Task: estimate the HSEsol result for VMo in Cmmm, No. 65.
Answer: calculated band gap Eg 0.00 eV

Q: What does GGA-PBEsol give for LiIrO2 in R-3m?
A: The bulk modulus B is 124 GPa.

Task: estimate the mBEEF result for CdAlInO₄ in Imma, No. 74 (remark: doubtful).
Answer: hole effective mass (harmonic mean over directions) 1.452 mₑ

Q: What does GGA-PBEsol give for ordered Sc₀.₅Al₀.₅N in P4/mmm, No. 123 (pressurized to 1.5 GPa)?
A: The volume is 9.9 Å^3/atom.